DFT results

[r²SCAN] BaLuF₅ in C2/c, No. 15: volume = 20.7 Å³/atom